Formula  Symmetry  Method  Remark  Formation energy [eV per atom]
In2GaAl2N5  I-4m2  optB88-vdW  doubtful: it includes the strain energy of another functional's geometry  -0.85
GeTiO4  Cmmm  DFT-r2SCAN  -  -2.60
monoclinic Y$_{2}$ScCuAg$_{2}$O$_{6}$  #5  DFT-r2SCAN  -  -2.51
Ru5Ir  P-62m  BEEF-vdW  -  -0.04